Co₂NiAg (P4/mmm)
functional: GGA-PBEsol
N(E) within ~0.4 eV of EF: 1.320 states/eV per atom
spin polarization P close to the Fermi level: -76.71 %
maximum local spin moment: 1.756 μ_B